Calculated properties

ZnNiO2 (R-3m); r2SCAN+U; shear modulus 85.4 GPa; Young's modulus 225 GPa; Poisson ratio 0.31; density 6.86 g/cm³; hydrostatic bulk modulus 202 GPa; universal anisotropy index 0.06
ZnSnAsP (Cc); r²SCAN; r2SCAN gap without the coupling 0.76 eV
BaAg2VSeS3 (P1); r²SCAN; field gradient Vzz (Ba) -3.91 ×10²¹ V/m²; field gradient's asymmetry (Ba) 0.82; quadrupole coupling size (Ba) 22.3 MHz; highest NQR line (Ba) 12.3 MHz; field gradient Vzz (V) -4.39 ×10²¹ V/m²; field gradient's asymmetry (V) 0.08
Li10Zn4O9 (P42/nmc); r²SCAN; energy above hull 0.0 meV/atom; cohesive energy 3.94 eV/atom; density 3.65 g/cm³
SrNi2Si2N (I4/mmm); r²SCAN; states at the Fermi level per eV per atom of its element (Sr 4d) 0.21; states at the Fermi level per eV per atom of its element (Ni 3d) 0.44; states at the Fermi level per eV per atom of its element (Si 3p) 0.26; states at the Fermi level per eV per atom of its element (N 2p) 0.11
CoMn₂O₄ (P1); r2SCAN+U; mean Bader basin volume (Co) 10.4 Å³; mean Bader basin volume (Mn) 8.4 Å³; mean Bader basin volume (O) 12.3 Å³
Ti4NbAl (Cmcm); r²SCAN; formation energy -0.13 eV/atom
Y₂RuZn (P4/mmm); r²SCAN; mean Bader charge (Y) 1.51 e; mean Bader charge (Ru) -1.86 e; mean Bader charge (Zn) -1.16 e
CaPd2PtB (P4mm); r²SCAN; nearest neighbours (Pt–B) 2.01 Å; nearest neighbours (Pd–B) 2.19 Å; nearest neighbours (Ca–Pt) 2.90 Å
Li3Sr2USe6 (C2/m); r2SCAN+rVV10; nearest neighbours (Li–Se) 2.64 Å; nearest neighbours (U–Se) 2.76 Å; nearest neighbours (Sr–Se) 3.05 Å
V₆WMo₂ (Fmmm); r²SCAN; volume 14.1 Å³/atom
CaTiF₆ (Fm-3m); r²SCAN; formation energy -3.91 eV/atom
SrZnBiH (P3m1); r²SCAN; formation energy -0.63 eV/atom
SrRhAsF (P4/nmm); r²SCAN; interband ε2 (3 eV) 7.2; interband ε2 (5 eV) 3.9
KLiCeSe₃ (P2₁/m); r2SCAN+rVV10; mean Bader basin volume (K) 22.1 Å³; mean Bader basin volume (Li) 3.6 Å³; mean Bader basin volume (Ce) 19.7 Å³; mean Bader basin volume (Se) 40.4 Å³
CaAl₂Si₂ (P-3m1); r²SCAN; mean Bader charge (Ca) 1.40 e; mean Bader charge (Al) 1.86 e; mean Bader charge (Si) -2.56 e
K₃Ba₂PaSe₆ (C2/m); r2SCAN+rVV10; formation energy -1.89 eV/atom
NbGa3 (I4/mmm); r²SCAN; formation energy -0.35 eV/atom
Sr3Fe2OsO9 (P-3m1); HSE06; calculated least direct gap 1.07 eV
SrMo₂Ge₂C (P4/mmm); r²SCAN; plasma frequency 3.53 eV; rms Fermi velocity 4.44 ×10⁵ m/s; resistivity times mean free path 18.3 ×10⁻¹⁶ Ω m²; lowest plasma frequency 2.10 eV; highest plasma frequency 4.06 eV; resistivity times mean free path along best axis 13.6 ×10⁻¹⁶ Ω m²
KLiPaSe₃ (P2₁/m); r2SCAN+rVV10; sizes of spin moments (with spin-orbit coupling, Pa) 0.87 μB
beta-CaCr₂O₄; r2SCAN+U; electrons per atom (filled shells, Cr 3d) 4.1; band centre from the valence band top (filled shells, Cr 3d) -2.24 eV; electrons per atom (filled shells, O 2p) 5.1; band centre from the valence band top (filled shells, O 2p) -3.45 eV
La₄AgSiN (Cmcm); r²SCAN; nearest neighbours (La–N) 2.54 Å; nearest neighbours (La–Ag) 2.89 Å; nearest neighbours (La–Si) 3.04 Å
NaLiPuBr₆ (P-31c); r2SCAN+rVV10 shifted to the HSE06 gap; refractive index at 589 nm (across c) 2.11; refractive index at 589 nm (along c) 2.29
LaNi₅P₂ (Immm); r²SCAN; interband ε2 (0.5 eV) 72; interband ε2 (0.75 eV) 41; interband ε2 (1 eV) 31; interband ε2 (1.25 eV) 25; interband ε2 (1.5 eV) 20; interband ε2 (2 eV) 14
Ag₃RuF₇ (Cm); r²SCAN; hole mass (at 4° from a) 3.4 m_e; hole mass (along b) 4.2 m_e; hole mass (at 4° from the normal to the ab plane) 20 m_e
TbTmAg2O4 (P-3m1); r²SCAN; electron density of states mass 0.63 m_e; effective density of conduction states at 300 K 1.3e+19 per cm³; distance to the next conduction band 1.11 eV; hole mass 2.4 m_e; hole density of states mass 11 m_e; effective density of valence states at 300 K 9.6e+20 per cm³
SrAgAuGa₂ (Imm2); r²SCAN; shear modulus 19.3 GPa; Young's modulus 53.0 GPa; Poisson ratio 0.37; density 8.10 g/cm³; hydrostatic bulk modulus 68.4 GPa; universal anisotropy index 0.88
Sr₂Pd₃GaGe₄ (P-4m2); r²SCAN; width of hyperbolic range 0.00 eV; mean interband ε2 from 800 to 2500 nm 36
Hf₄FeCu (P4/mmm); r²SCAN; states at the Fermi level 0.71 per eV per atom
TaMn₃Rh₄ (P4/mmm); r²SCAN; mean Bader charge (Ta) 1.49 e; mean Bader charge (Mn) 0.79 e; mean Bader charge (Rh) -0.97 e
Na3UI2Br6 (C2/m); r2SCAN+U; mean Bader basin volume (Na) 10.6 Å³; mean Bader basin volume (U) 18.8 Å³; mean Bader basin volume (I) 60.7 Å³; mean Bader basin volume (Br) 41.1 Å³